CuBaSbTe₃ (P2₁/m, No. 11)
functional: mBEEF
remark: doubtful: it includes the strain energy of another functional's geometry
formation energy: -0.72 eV atom⁻¹

Ta3AlC2 (P63/mmc), Sc substituting for Ta (3-fold site), 1 in 24
functional: SOGGA11
remark: doubtful: it includes the strain energy of another functional's geometry
substitution energy E_sub: -0.16 eV

TiTa6W (Pm-3), Hf substituting for Ti, 1 in 4
functional: HSE06 hybrid DFT
DOS within ~0.4 eV of EF: 0.633 states/eV per atom

ZnTi₂N MAX phase, point defect Li_{Zn}, 1 in 8
functional: r2SCAN meta-GGA
DOS within ~0.4 eV of EF: 0.540 states/eV per atom

SnInAu₂(100) surface (Pmmn, No. 59), 6.4 Å film
functional: PET-OMAD-S (machine-learned potential)
surface formation energy: 0.80 J/m^2

Zr₂Lu₂O₇(110) surface (C2/m, No. 12), 10.9 Å film
functional: EV93
ionization potential: 6.05 eV

M-type gadolinium tantalate (C2/c, No. 15), point defect Re_{Ta}, 1 in 4
functional: HSE06 hybrid DFT
remark: doubtful
theoretical largest energy gap near the Fermi level: 2.335 eV

Ba3NiO4 (R-3c), La substituting for Ba, 1 in 12
functional: r2SCAN meta-GGA
a: 7.780 Å
unit cell dimension c: 16.61 Å
mean dopant-site bond length (CN = 7): 2.572 Å
atomic volume change ΔΩ/Ω0: -1.574 %

Ir₄Ca₃Si₄ (I4̄2m, No. 121), point defect Ag_{Ir}, 1 in 12
functional: r2SCAN meta-GGA
DOS within ~0.4 eV of EF: 0.313 states/eV per atom

MgGa2Se2Te2 (C2)
functional: HSE06 hybrid DFT
theoretical energy band gap: 2.34 eV

ordered Mg₀.₂₅Hg₀.₂₅Zn₀.₅S(112̄0) surface (R3m, No. 160), 7.8 Å film
functional: HSE06 hybrid DFT
ionization potential: 6.49 eV

Fe₄TaHf (F4̄3m, No. 216), point defect v_{Ta}⁰, 24-atom cell
functional: optB86b-vdW
remark: doubtful
net μ_spin per cell: 24.86 μB